Calculated properties

* MgBi₂O₆ in P4₂/mnm: r²SCAN (remark: doubtful: the gap is so narrow that the bands may be crossed or inverted) calculated band gap 0.10 eV; vs experimental value: optical gap 1.8 eV (diffuse reflectance)
* Mg₂Hg₃SeTe₄ in R3m, using the Mg₂Hg₃STe₄ cell parameters: r²SCANh calculated band gap 0.50 eV
* MnSn₄ in Fmmm: HSE12s calculated band gap 0.00 eV
* LaSb₂O₄Br in P4/mmm: HSE06 calculated band gap 1.33 eV